Simulation summary

Formula; Method; Remark; Result
amorphous As–Se (48 at.% As and 52 at.% Se); r²SCAN+rVV10; a learned potential made the glass; "mass density 4.467 g/cc; E 15.885 GPa; mean coordination 2.487; avg. bond length 2.438 angstrom; ΔEf -0.016 eV atom⁻¹"
amorphous Ti53Nb37La10 oxide; r²SCAN+rVV10; a learned potential made the glass; mass density 4.46 g/cc